| formula | space group | method | result |
|---|---|---|---|
| Nb1 Pd8 Zn2 | #12 | r2SCAN | mean net atomic charge of Nb from Bader analysis 1.55 e; mean net atomic charge of Pd from Bader analysis -0.32 e; mean net atomic charge of Zn from Bader analysis 0.51 e |
| Nb3SIBr6 | P3m1 | r2SCAN+rVV10 | mean net atomic charge of Nb from Bader analysis 1.51 e; mean net atomic charge of S from Bader analysis -0.88 e; mean net atomic charge of I from Bader analysis -0.46 e; mean net atomic charge of Br from Bader analysis -0.53 e |